formula & space group & case & theory & result \\
\hline
HgSrO$_{2}$ & R$\bar{3}$m & - & HSE06 & calculated energy gap 3.9 eV \\
Rh$_{6}$IrFe$_{2}$ & C2/m & (001) face, 12.9-Å-thick slab & LDA & work function 5.2 eV \\